Simulation summary

* cyclo[C(C(C)(CH3))CCHC(CH3)(O)CHCH] adsorbed on Ru(10-11): rev-vdW-DF2 (remark: this method missed its lab check) E_form (ref. CH4(g), H2O(g), H2(g)) 7.66 eV
* aqueous Br⁻, singlet: ωB97M-V/SMD//B3LYP-D4 with no outer waters net atomic charge of the most negative donor atom from IAO population analysis -1 e
* cassiterite (O2Sn), N(O)–V(O) complex, charge +2, spin 1/2, about C2v symmetry, nucleus: O with 3 Sn at 2.04 to 2.07 Å, 3.45 Å from the atom with the most spin, mean of 2 alike: DD-PBE0 on HSE06 geometries ¹⁷O Fermi contact term 0.27 MHz, oxygen-17 anisotropic hyperfine constant b, defined by A∥ = a + 2b -0.73 MHz, nuclear quadrupole coupling constant of ¹⁷O 6.50 MHz, Voronoi spin population of the atom 0.003 electrons
* GaI⁺ + O + 2e⁻ channel in electron ionization of gaseous GaOI: CCSD(T)//ωB97X-D3(BJ) (remark: not checked against measurements) thermochemical onset at 0 K 12.43 eV
* p(2×1)-O/Mo(110) (0.5 ML, threefold hollow), surface Mo atom (bonded to O and 10 Mo, and to O of the adsorbate; 1.0 Å below the adsorbate-free surface's top heavy atom) beside intact adsorbed AlMe2(OiPr), adsorbed at a surface density of 0.89 × 10¹⁴ per cm²: r2SCAN on r2SCAN+rVV10 geometries (remark: at best metastable, as a reacted form is lower) ground-state Bader charge of Mo 0.57 e, Bader charge of Mo with the core hole (hole charge included) 0.14 e
* (0001)-oriented β-Si3N4 with surface concentrations of 6.0 × 10¹⁴ NH2/cm² and 6.0 × 10¹⁴ NH/cm², surface N atom (bonded to 2 H and Si, and to Hf of the adsorbate; 0.1 Å above the adsorbate-free surface's top heavy atom) beside the adsorbed product of the step N-Hf(NEtMe)3* + NH3 → N-Hf(NH2)(NEtMe)2* + HNEtMe (earlier: Hf(NEtMe)4 binds at N-H and loses NEtMe as HNEtMe), adsorbed at a surface density of 0.67 × 10¹⁴ per cm²: PBEsol ΔSCF on r2SCAN+rVV10 geometries (remark: its lab check passed, but had no case like this; the product may have lower forms) N 1s XPS binding energy referred to the vacuum level of the surface before adsorption and calibrated to a single measured peak 402.58 eV, N 1s core-level shift with respect to the substrate line 2.03 eV
* clean Si0.75Ge0.25(001)-2×1, band of the umbrella of SiH3 bonded to Si (one mode per cell) at the reacting site after the step SiH4(g) → SiH3* + H* (at the two atoms of one dimer (bare Si and bare Si)), 2.4 nm² cell: DFT-PBEsol (remark: not checked against measurements; the product may have lower forms; rough, from few k-points) absolute IR intensity A per cell (E ∥ surface, both directions summed) 210 km/mol
* GaInO4Zn [P2/m], N(O)–V(Zn) complex, Ga and Zn ordered in rows, charge -2, spin 1/2, on the O site with 2 Ga and 2 Zn at a mean 2.03 Å, about Cs symmetry, nucleus: In with 6 O at 2.14 to 2.23 Å, 3.1 Å from the atom with the most spin: hybrid DFT (HSE06) (remark: the isotropic part lacks core polarization) isotropic part of the ¹¹⁵In hyperfine interaction -41.6 MHz, axial hyperfine parameter b for indium-115 (with A∥ = a + 2b) 0.27 MHz
* amorphous SiO2, reaction Si-O + H2 → Si-H + H-O of one molecule with one Si-O bond, at one 1.63 Å bond picked as typical, with the attacked Si bonded to 4 O, and the leaving O to 2 Si at an angle of 128° to the bond, with the molecule beside it, before it reacts: r2SCAN+rVV10 (remark: a learned potential made the glass) Si(attacked)–O(leaving) distance 1.63 Å, distance from the molecule-derived attacking H to the attacked Si site 4.07 Å, attacking hydrogen–transferred hydrogen separation 0.75 Å, separation between the departing oxygen and the hydrogen being transferred 2.94 Å
* aqueous conversion of [Fe(C3H2O4)(H2O)4]⁺ (octahedral, sextet, ligand bound by 2 carboxyl O) to [Fe(C3H3O4)(OH)(H2O)4]⁺ (octahedral, sextet, ligand bound by 1 carboxyl O, protonated at carboxyl O), balanced by liquid water; ligand, in any protonation state: malonate: ωB97M-V/SMD//B3LYP-D4 with no outer waters (remark: not checked against measurements) standard Gibbs energy change (ΔG°, 25 °C) 17.7 kJ/mol
* Si, C(Si)–V(Si) complex, charge -1, Cs symmetry, local vibrational mode: the 2nd highest of 2: DFT (r2SCAN) KE(defect C)/KE(mode) 0.81, fractional contribution to the mode kinetic energy from a Si neighbour 1.87 Å away from the C of the defect 0.12, fraction of the mode's kinetic energy on a Si atom 1.86 Å from the defect's C atom (larger fraction of 2 such atoms) 0.04, lesser of the fractional contributions to the mode kinetic energy from the 2 Si neighbours 1.86 Å away from the C of the defect 0.04, displacement angle θ relative to ⟨111⟩ (defect C) 20 degrees
* gas-phase dissociation AlH(NHtBu)⁺ → Al(NHtBu)⁺ + H: ωB97M-V//ωB97X-D3(BJ) (remark: not checked against measurements) 0 K dissociation energy 3.45 eV
* substitutional tin on an ruthenium site in a-Ru37Ta37N26, mean value over the sites sampled: DFT (r2SCAN) (remark: not checked against measurements; a learned potential made the glass; only 1 site gave a value; sites were chosen for an easy hop of the host's atom) energy gained on bringing a Ru vacancy from far away to a neighbouring site -0.36 eV
* AsGa [F-43m], stretched along [221], otherwise unconstrained: DFT (r2SCAN) volume change at 15% tensile strain 9.3 %, volume change at 17.5% tensile strain 11.0 %, volume change at 20% tensile strain 12.9 %
* BN [F-43m], Be on B's site, charge -1, no free-carrier scattering, 1e20 defects/cm³: r2SCAN + T-matrix and Boltzmann transport (remark: this method missed its lab check on dopants that give free carriers; the defect's scattering is probably a little low) lattice thermal conductivity κ_L at 200 K 1410 W m⁻¹ K⁻¹, lattice thermal conductivity κ_L at 400 K 524 W m⁻¹ K⁻¹, lattice thermal conductivity κ_L at 600 K 376 W m⁻¹ K⁻¹
* gaseous Fe(dmbd)(CO)2, name: dicarbonyl(2,3-dimethylbutadiene)iron: ωB97M-V//ωB97X-D3(BJ) (remark: not checked against measurements; a ground state's spin is unsure; spin-contaminated) electron affinity (vertical) 1.01 eV